K interstitial in a-Si3N4, charge +1, mean over cells by HSE06 on r2SCAN geometries (remark: not checked against measurements; a learned potential made the glass; a saddle is unconfirmed; the guest binds to a flaw of the glass in some cells; a lower path may be missing) → E_m (10 Å, from lowest-energy site) 5.41 eV
Mn interstitial in a-SiO2, charge 0, mean over cells by r2SCAN (remark: not checked against measurements; a learned potential made the glass) → E_m (10 Å, from lowest-energy site) 1.95 eV
an extra Mo atom in amorphous HfSiO4, charge 0, mean over cells by r2SCAN (remark: not checked against measurements; a learned potential made the glass; charge or spin leaves the guest in some cells; an electronic state is unsure) → E_m (10 Å, from lowest-energy site) 2.07 eV
an extra K atom in hydrogenated amorphous silicon nitride (SiN:H) with 20% H, charge 0, mean over cells by HSE06 on r2SCAN geometries (remark: not checked against measurements; the glass is a bond-switching model; charge or spin leaves the guest in some cells; a lower path may be missing; the guest binds to a flaw of the glass in some cells) → E_m (10 Å, from lowest-energy site) 2.12 eV